Calculated properties

According to r²SCAN with HSE06 band edges, an Al vacancy in rhombohedral GaAl₃O₆ (gallium aluminum oxide) (R3̄) (site 6c at 0 0 0.43, in the growth that favours it most) has an E_form (EF at midgap) of 2.23 eV.
According to HSE, the (210) face of cubic Mg₃ZnTe₄ (magnesium zinc telluride) (P4̄3m) (Te termination above MgZn, from the bulk band edges) has an electron affinity (EA) of 3.39 eV.